DFT results

Cu2O (Pn-3m), C on O's site / r2SCAN with HSE06 band edges / zero-phonon line (ZPL) for hole capture at q = -1 1.27 eV / Franck-Condon shift dFC for capture of a hole by a center of charge -1 0.08 eV / FWHM at 300 K of the luminescence from hole capture by a centre of charge -1 0.15 eV
gaseous TeMeBr⁺, doublet, cation of: bromo(methyl)tellurium / ωB97X-D3(BJ) / r(Te-C) 2.099 angstrom / r(Te-Br) 2.384 angstrom / angle between the Te–Br and Te–C bonds 97 degrees
gaseous tris(dimethylamido)antimony (Sb(NMe2)3), C atom (bonded to 3 H and N; one of 6 alike), in the isolated-molecule limit / PBEsol ΔSCF on r2SCAN+rVV10 geometries (remark: its lab check passed, but lacked some of these elements) / C 1s core-electron binding energy (CEBE) relative to vacuum after calibration to a single measured line 290.88 eV / XPS chemical shift of C 1s vs. C bonded to 4 H in CH4(g) 0.04 eV
Si(111), with one F on each top Si atom, etch step (*Si)3Si• + FNO(g) → (*Si)3SiF + NO(g) (the dangling bond taking F from FNO), 1.15 nm² cell / RPBE//r2SCAN+rVV10 (remark: not checked against measurements) / net reaction energy including product desorption, relative to the separated reactants -2.41 eV / ΔE_rxn (separated reactants → adsorbed products, before desorption) -2.39 eV / energy to desorb the gaseous product -0.01 eV
the reaction Al(CH3CH(CH2)CH3)2Cl* → Al(CH3CH(CH2)CH3)Cl* + CH3CH(CH2)CH3* on Al/Ni-terminated NiAl(110) / harmonic transition-state theory on rev-vdW-DF2 (remark: this method missed its lab check on barriers) / log10 of the forward rate coefficient in s⁻¹ at 200 °C 9.5 / log10 of the forward rate coefficient in s⁻¹ at 300 °C 10.0 / log10 of the forward rate coefficient in s⁻¹ at 400 °C 10.4 / log10(k_rev/s⁻¹) at 300 °C, per site at unit coverages 10.4 / log10 of the reactive sticking probability at 300 °C 0.0
neutral B atom interacting with a neutral Pb atom in vacuum, best candidate found for the electronic ground state / scalar-relativistic r2SCAN / ε_HOMO(R = 0.5 Å) -6.60 eV / ε_HOMO(R = 0.6 Å) -5.64 eV / ε_HOMO(R = 0.7 Å) -5.59 eV / ε_HOMO(R = 0.8 Å) -5.72 eV / ε_HOMO(R = 0.9 Å) -5.86 eV / ε_HOMO(R = 1 Å) -5.96 eV
β-Ga2O3, substitutional Mn impurity at the Ga site, at the 4i position with 6 O nearest neighbours at 2.00 Å on average / r2SCAN / manganese Bader net charge at a total defect charge of +1 2.03 e / manganese Bader net charge at a total defect charge of 0 1.86 e / manganese Bader net charge at a total defect charge of -1 1.53 e
HfO2 glass, reaction Hf-O + H2 → Hf-H + H-O of one molecule with one Hf-O bond, single representative site, initially r(Hf–O) = 2.2 Å, 8 O on the attacked Hf, 3 Hf on the leaving O, angles to the bond 103°/144°, final state (FS) / r2SCAN+rVV10 (remark: a learned potential made the glass; other bonds change too; the attacked bond doesn't fully break) / distance between the attacked Hf and the leaving O 2.43 angstrom / Hf–H distance (attacked atom to the molecule's attacking atom) 1.94 angstrom / distance between the attacking H of the molecule and the transferred H 3.22 angstrom / separation between the departing oxygen and the hydrogen being transferred 0.97 angstrom